Calculated properties

HISS run on interstitial H near the interface of nitrided SiO2 on 4H-SiC(11-20), 4.9 Å into the amorphous SiO2 from interface 2, bonded to 1 O at charge +1, bonded to 1 Si at charge -1 (remark: one site in one model; its depth differs with its charge; the same calculation in HSE06 missed its lab check) finished: effective correlation energy U (charge 0) = -0.89 eV
HISS run on molecule of O2 occupying an interstice in an amorphous oxide of In and Zn in the atomic ratio 1:5, average over sites adjacent to voids (remark: a learned potential made the glass; not checked against measurements, and a related check on crystals missed) finished: effective correlation energy U = 0.85 eV
DFT (r2SCAN) run on Al vacancy close to the SiO2/Al0.25Ga0.75N interface for the two polar orientations of Al0.25Ga0.75N, 0.6 Å into the Al0.25Ga0.75N from interface 1, the metal face, (0001), of Al0.25Ga0.75N against SiO2, at a site bonded to 3 N + 1 O (remark: one site in one model; includes a wider rearrangement of the stack; a broken-symmetry spin state; the same calculation in HSE06 missed its lab check) finished: effective correlation energy U (charge +1) = 0.05 eV, effective correlation energy U (charge 0) = -0.49 eV
hybrid DFT (HSE06) run on interstitial O near the interface of amorphous HfO2 on amorphous SiO2, 3.4 Å into the amorphous HfO2 from interface 2, bonded to 2 O at charge +2, bonded to 4 Hf at charge -2 (remark: one site in one model; not converged with the cell's size; its depth differs with its charge; this method missed its lab check) finished: effective correlation energy U (charge +1) = -1.22 eV
HISS run on an In vacancy near the interface of Al2O3 on cation-terminated In0.5Ga0.5As(001), 9.3 Å into the In0.5Ga0.5As from interface 2, the lower cation-terminated (001) face of In0.5Ga0.5As against Al2O3, at a site bonded to 4 As (remark: one site in one model; the defect moves or rebonds away from this site; the same calculation in HSE06 missed its lab check) finished: effective correlation energy U (charge +2) = -0.48 eV
hybrid DFT (HSE06) run on Zn on Si's site near the interface of amorphous SiO2 on amorphous InGaZnO4 (model 2), layer: amorphous SiO2, distance from interface 2: 1.6 Å, bonded atoms: 4 O (remark: one site in one model; includes a wider rearrangement of the stack; not converged with the cell's size; this method missed its lab check) finished: effective correlation energy U (charge -1) = -0.76 eV
DFT (r2SCAN) run on Si monovacancy near the interface between HfO2 and Si(001), 4.6 Å into the Si from interface 2, the lower (001) face of Si against HfO2, at a site bonded to 4 Si (remark: one site in one model; the same calculation in HSE06 missed its lab check) finished: effective correlation energy U (charge +1) = 0.03 eV
HISS run on O interstitial in 2:3:1 (In:Ga:Zn) amorphous In-Ga-Zn oxide, site that relaxes to a peroxide ion in charge state 0, with one O bonded to Ga at 1.90 Å and In at 2.16 Å and the second O to Ga at 1.94 Å and Zn at 2.18 Å (remark: a learned potential made the glass; not checked against measurements, and a related check on crystals missed; a single hole may be bound too weakly; one site in one model; includes a lasting rearrangement of the glass) finished: effective correlation energy U = -1.17 eV
TASK run on interstitial O near the interface of amorphous La2O3 on amorphous SiO2, 3.2 Å into the amorphous La2O3 from interface 1, bonded to 4 La + 1 O at charge +2, bonded to 4 La at charge -2 (remark: one site in one model; includes a wider rearrangement of the stack; the defect moves or rebonds away from this site; not converged with the cell's size; its depth differs with its charge; the same calculation in HSE06 missed its lab check) finished: effective correlation energy U (charge 0) = 0.43 eV, effective correlation energy U (charge -1) = -0.95 eV
DFT (r2SCAN) run on In-site vacancy near the interface of Al2O3 atop In-terminated InP(001), d = 1.2 Å from interface 1 on the InP side, upper InP (001) face with cation termination contacting Al2O3, 2×O + 2×P coordination (remark: one site in one model; the same calculation in HSE06 missed its lab check) finished: effective correlation energy U (charge -2) = 0.03 eV
DFT (r2SCAN) run on an N vacancy near the interface of HfO2 on GaN(0001), 6.2 Å into the GaN from interface 2, the N face, (000-1), of GaN against HfO2, at a site bonded to 4 Ga (remark: one site in one model; the same calculation in HSE06 missed its lab check) finished: effective correlation energy U (charge +2) = -0.07 eV, effective correlation energy U (charge +1) = 2.43 eV, effective correlation energy U (charge 0) = 0.09 eV
DD-PBE0 run on self-trapped holes (a peroxide at charge +2) in amorphous Ga-Zn oxide (Ga:Zn = 1:5), in a few-Å radius around a VBM O site, initial first shell: 4 Zn at 1.90, 1.98, 1.98, 2.01 Å (remark: a learned potential made the glass; not checked against measurements, and a related check on crystals missed; a single hole may be bound too weakly; one site in one model; includes a lasting rearrangement of the glass) finished: effective correlation energy U = -1.08 eV
HISS run on near-interface V_Ga, fully strained (pseudomorphic) Al0.5Ga0.5N on GaN(0001), GaN (0001) Ga-face against Al0.5Ga0.5N, interface 1, 6.2 Å into GaN, site bonded to 4 N (remark: one site in one model; the same calculation in HSE06 missed its lab check) finished: effective correlation energy U (charge -1) = 0.47 eV, effective correlation energy U (charge -2) = 0.42 eV
HISS run on an In vacancy near the interface of HfO2 on In-terminated InAs(001), 3.5 Å into the InAs from interface 2, the lower cation-terminated (001) face of InAs against HfO2, at a site bonded to 4 As (remark: one site in one model; a nearby site is lower; a lower state of another sort isn't counted; not converged with the cell's size; the same calculation in HSE06 missed its lab check) finished: effective correlation energy U (charge -2) = -0.29 eV
HISS run on interstitial O defect in the near-interface region of an amorphous Al2O3/bixbyite In2O3(001) stack, 2.7 Å into the amorphous Al2O3 from interface 2, bonded to 1 Al + 1 In + 1 O at charge +2, bonded to 3 Al at charge -2 (remark: one site in one model; not converged with the cell's size; its depth differs with its charge; the same calculation in HSE06 missed its lab check) finished: effective correlation energy U (charge +1) = -0.47 eV
DFT (r2SCAN) run on Zr_Si substitutional defect near the interface of Hf0.5Zr0.5O2(100) in its orthorhombic phase on amorphous SiO2, layer: amorphous SiO2, distance from interface 1: 1.1 Å, bonded atoms: 4 O (remark: one site in one model; the same calculation in HSE06 missed its lab check) finished: effective correlation energy U (charge 0) = 4.58 eV
TASK run on Si monovacancy near the interface between Si4O5N2 and Si(001), 7.7 Å from interface 1 into the Si, bonded to 4 Si atoms (remark: one site in one model; a nearby site is lower; a lower state of another sort isn't counted; a broken-symmetry spin state; the same calculation in HSE06 missed its lab check) finished: effective correlation energy U (charge +1) = 0.28 eV, effective correlation energy U (charge 0) = 0.70 eV
DFT (r2SCAN) run on Ga_Al defect near the interface between amorphous Al2O3 and the amorphous InGa3Zn2O8 beneath it, layer: amorphous Al2O3, distance from interface 2: 0.3 Å, bonded atoms: 4 O (remark: one site in one model; involves a charge at which the stack's own anions bond to each other; the same calculation in HSE06 missed its lab check) finished: effective correlation energy U (charge +1) = -0.08 eV
DFT (r2SCAN) run on gallium vacancy near the interface of Al2SiO5 with the (0001) surface of GaN, GaN (0001) Ga-face against Al2SiO5, interface 1, 6.1 Å into GaN, site bonded to 4 N (remark: one site in one model; the defect moves or rebonds away from this site; not converged with the cell's size; the same calculation in HSE06 missed its lab check) finished: effective correlation energy U (charge +3) = 0.87 eV
hybrid DFT (HSE06) run on V_Ge near the SiO2/Si0.5Ge0.5(001) interface with Si0.5Ge0.5 coherently strained to Si, Si0.5Ge0.5 side of interface 2, d = 6.2 Å, NN = 2 Ge + 2 Si (remark: one site in one model; a nearby site is lower; a lower state of another sort isn't counted; not converged with the cell's size; this method missed its lab check) finished: effective correlation energy U (charge -2) = 0.82 eV
DFT (r2SCAN) run on H_i near the a-HfO2/a-Al2O3 interface, 1.0 Å from interface 1 in a-Al2O3, bonded to 1 O for q = +1 and to 1 Al + 1 Hf for q = -1 (remark: one site in one model; the H stays a proton, with its electrons on the stack's own atoms; the same calculation in HSE06 missed its lab check) finished: effective correlation energy U (charge 0) = -2.61 eV
TASK run on O_i near the a-HfO2/a-InGa3Zn2O8 interface, 1.0 Å into the amorphous InGa3Zn2O8 layer from interface #2, charge-+2 geometry bonded to 1 Hf + 1 In + 2 O, charge--2 geometry bonded to 2 Hf + 1 In (remark: one site in one model; not converged with the cell's size; the same calculation in HSE06 missed its lab check) finished: effective correlation energy U (charge +1) = 1.31 eV
HISS run on near-interface H interstitial in HfSiO4/Si(001), interface 2, lower Si (001) face/HfSiO4, 7.9 Å on the Si side, 2 Si coordination for charge +1, 1 Si coordination for charge -1 (remark: one site in one model; the same calculation in HSE06 missed its lab check) finished: effective correlation energy U (charge 0) = -0.06 eV
HISS run on an In vacancy near the interface of pseudomorphic In0.5Ga0.5As on InP(001), 2.2 Å into the In0.5Ga0.5As from interface 1, at a site bonded to 4 As (remark: one site in one model; the defect moves or rebonds away from this site; not converged with the cell's size; a broken-symmetry spin state; the same calculation in HSE06 missed its lab check) finished: effective correlation energy U (charge 0) = -0.34 eV, effective correlation energy U (charge -1) = 0.03 eV